Co2Al3 (P-3m1) | HSE12 | calculated Eg: 0.00 eV
Sc5SiTe4 (I4/m, tetragonal), (001)-plane biaxial strain: +3% | hybrid DFT (HSE06) | electronic DOS in a window of about ±0.2 eV centered on the Fermi energy: 0.517 states/eV per atom | elastic strain energy: 16.91 meV atom⁻¹ | average of the two in-plane principal stresses (tension taken as positive): 3.371 GPa
AgYIn2I6 (R3, rhombohedral), with the lattice vectors of KYIn2I6 | DFT-PBEsol | reciprocal of the direction-averaged inverse hole effective mass: 1.168 m₀
Pb2SnHg2Se5 (I4mm) | DFT-PBEsol | atomic volume: 25.8 Å³/atom
Mg3Cd2ZnSe6 (P3m1) | DFT-PBEsol | bulk modulus B: 51 GPa
Cu8Ga (I4/mmm, tetragonal), uniaxial strain ∥ [001]: +2%, transverse dimensions constant | DFT-PBEsol | calculated Eg: 0.00 eV
CaGa2Se2Te2 (Cccm, orthorhombic), (001)-plane biaxial strain: +2.4% | hybrid DFT (HSE06) | calculated Eg: 1.76 eV
Ca2LaNbO6 (C2/m, monoclinic) | hybrid DFT (HSE06) | calculated Eg: 4.54 eV
YbPd3B2 (P6/mmm, hexagonal) | DFT (r2SCAN) (remark: doubtful: two programs disagree under PBEsol) | ΔHf: -0.50 eV atom⁻¹
orthorhombic sodium tetrafluoroborate, +1.2% uniaxial strain parallel to [001] | HSE06@PBE | calculated minimum direct energy gap: 10.54 eV
3R-copper aluminum oxide, uniaxial strain ∥ [1-100]: +3%, transverse dimensions constant | hybrid DFT (HSE06) (remark: doubtful: the result may have an error that comes from the set-up or the analysis) | σ_uniaxial (tensile > 0): 7.910 GPa
MoAlGe (I4mm, tetragonal) | hybrid DFT (HSE06) | ΔHf: -0.20 eV atom⁻¹
Pt3NiZn (Cmcm, orthorhombic), ISPIN = 1 | DFT-PBEsol | atomic volume: 13.7 Å³/atom
Sc2Ni6B (Fm-3m, cubic) | PET-OMat-S (machine-learned potential) | bulk modulus B: 162 GPa
VCo2Ga (P4/mmm, tetragonal), P4/mmm-type order, 33% pairs of dissimilar atoms | BEEF-vdW | calculated Eg: 0.00 eV
LaInSe3 (R3m, rhombohedral) | r2SCAN+D3(BJ) | mass density: 5.243 g/cm³ | mean NN distance: 2.712 Å | a-axis lattice constant: 4.299 Å | lattice parameter c: 29.13 Å | ⟨d⟩ from the La site to its 6 NNs: 2.980 Å [experimental value: LaInSe3 (hexagonal): density = 5.78 g/cm³ (directly measured density, not X-ray)]